ZrSiO4 (I41/amd), (100) surface, 9.9 Å film by DFT-PBE → ionization energy 7.50 eV
GaAlNP(11-20) slab (R3m), 3.5 Å thick by DFT-PBEsol → ionization energy 5.90 eV